Simulation summary

Calculations on TeAsCl (P6_3mc) (-1.2% uniaxial strain along [1-100]) with rVV10 yield a minimum optical phonon frequency ω_min at the Γ point (imaginary modes negative) of 26.78 cm^-1.